First-principles data

| Formula | Symmetry | Case | Theory | Remark | Result |
|---|---|---|---|---|---|
| Mn₂Ge | #194 | collinear AFM, moments changing sign from one (112̄0) plane to the next | LDA | - | D(E) averaged from about 0.4 eV below to about 0.4 eV above EF 0.908 states/eV per atom; maximum spin magnetic moment on a single atom 2.670 μB |
| C8H6Te2 | P21/c | - | PBE0-1/3 | - | computed band gap 4.0 eV |
| In4Al3As4P3 | R3m | - | HSE | - | computed minimum vertical band gap 1.247 eV |
| Nb₄Pd₄Si₃Ge | #6 | -3.6% [010] uniaxial strain | OFR2 | - | D(E) averaged from about 0.4 eV below to about 0.4 eV above EF 0.549 states/eV per atom |
| C₅H₅BO₄ | #14 | +2.4% biaxial strain in (001), no Poisson relaxation | r2SCAN+D3(BJ) | - | average nearest-neighbor distance 1.142 Å; shortest B–neighbor distance in the first coordination shell 1.355 Å; longest B–X distance (X = first-shell neighbor) 1.363 Å |
| SrEuHg₄Sn₄ | #99 | - | GGA-PBEsol | doubtful | D(E) averaged from about 0.2 eV below to about 0.2 eV above EF 0.394 states/eV per atom |
| BaZrP₂ | #166 | - | r2SCAN+SOC | - | D(E) averaged from about 0.2 eV below to about 0.2 eV above EF 0.135 states/eV per atom |
| CaNiO₂ | #123 | pressurized to 12 GPa | rigid-ion Morse (force field) | doubtful: it relaxed to a cell whose proportions differ from the given one's by over 8% | volume per atom 11 Å³/atom |
| Y3ScO6 | R3 | +1.6% uniaxial strain along [0001], other dimensions held | HSE | - | average nearest-neighbor distance 2.174 Å; shortest Sc–neighbor distance in the first coordination shell 2.108 Å; longest Sc–X distance (X = first-shell neighbor) 2.206 Å |
| WPd₂Pt | #139 | +3% equibiaxial strain in (001) | r²SCAN | - | volume per atom 15 Å³/atom |
| YPd₂Al₃ | #191 | - | PBEsol+D3(BJ)-ATM | - | wavenumber of the lowest-lying optical phonon at the Brillouin zone centre (negative if imaginary) 107.7 cm^-1 |
| FeAu₃F₇ | #65 | - | GGA-PBEsol | - | net magnetization 0.4 μB per atom |
| ErAuZn4 | F-43m | - | GGA-PBEsol | doubtful | D(E) averaged from about 0.2 eV below to about 0.2 eV above EF 1.625 states/eV per atom; spin polarization near the Fermi level -68.43 % |
| C₆H₈FNTe₂ | #76 | - | LDA | doubtful: it includes the strain energy of another functional's geometry | formation enthalpy -0.1 eV atom⁻¹ |
| Mn2Ir3Zn | P4/mmm | - | PBEsol+DMFT | not the ground state | computed band gap 0.0 eV |
| C10H6As4Se4 | Fmmm | - | r2SCAN+D3(BJ) | - | volume per atom 17 Å³/atom |